According to SCAN, Lu1 Ta1 V1 Zr1 (space group Pmm2) (remark: doubtful: it includes the strain energy of another functional's geometry) has an energy of formation of 0.37 eV per atom.
At the PBE+D3(BJ) level, As2Te2ClI (space group P3m1) shows a computed smallest direct gap of 0.808 eV.
At the GGA-PBE level, ordered PbSe$_{0.5}$Te$_{0.5}$ (space group Imma) shows an energy relative to the R-3m order of 13.07 meV/atom.
At the PBE+D3(BJ) level, Se1 Te1 Zr1 (space group P3m1) shows a volume of 26.5 Å³ per atom.
At the GGA-PBEsol level, FeB-type titanium monosilicide (at 2.5 GPa) shows a density of states within about 0.2 eV of the Fermi level of 0.291 states/eV per atom.
According to GGA-PBE, Co3 Pd1 (space group Imm2) (no spin) has a density of states within about 0.4 eV of the Fermi level of 2.561 states/eV per atom.
At the PBE0@PBE level, Bi1 Na1 Se2 (space group R$\bar{3}$m) (on the lattice of AgBiSe2) shows a computed smallest direct gap of 2.020 eV.
At the MS2 level, Co2NCl (space group P3m1) shows a computed band gap of 0.00 eV.